DFT results

| compound | space group | theory | max. longitudinal piezo coefficient e [C m⁻²] | max. longitudinal piezo coefficient d [pC/N] | maximum shear piezoelectric response d_shear [pC/N] | hydrostatic d coefficient magnitude [pC/N] | max. longitudinal piezo voltage constant g [mV m/N] | highest thickness coupling coefficient k_t² [%] |
|---|---|---|---|---|---|---|---|---|
| gamma-FeNaO2 | - | r2SCAN+U and HSE06 | 0.00 | 0.0 | 0.5 | 0.0 | 0.0 | 0.0 |
| monoclinic KLaO12P4 | P21 | r2SCAN | 0.35 | 5.0 | 6.0 | 4.9 | 76.3 | 2.3 |
| GaAlN2 | P3m1 | r2SCAN | 1.03 | 3.3 | 4.5 | 0.2 | 36.5 | 3.0 |
| tetragonal NiO6RhTa | P42nm | r2SCAN+U and HSE06 | 0.60 | 5.7 | 8.4 | 4.2 | 15.2 | 0.3 |